CuSrF4 [I4/mcm], O-for-F substitution, sublattice concentration 1/16 by vdW-DF-C09 → net spin moment of the cell 3 μB, largest spin moment on one atom 0.826 μB
HfS2, Nb substituting for Hf in a sheet, 1 in 16 by HISS → net spin moment of the cell 1 μB, largest spin moment on one atom 0.687 μB